compound	system	functional	remark	initial-state ΔBE(O 1s) vs. the O mean in the defect-free film [eV]	initial-state O 1s core-level binding energy shift relative to the same atom in the defect-free structure [eV]
amorphous form of InGaZnO4	O atom (bonded to 2 In and 1 Ga; to 2 In, 1 Ga and 1 Zn without the defect; 2.38 Å from the defect) at an O vacancy holding one H (charge +1; as H on metal; the missing O was bonded to 3 In and 1 Zn; nearest metals Zn at 1.8 Å, In at 2.1 Å, In at 2.4 Å, In at 2.5 Å and Ga at 3.6 Å)	DFT (r2SCAN)	not checked against measurements; a learned potential made the glass; without the cell's charged background, about 0.2 eV higher per unit of positive charge; with the core hole its sign may differ	0.64	0.35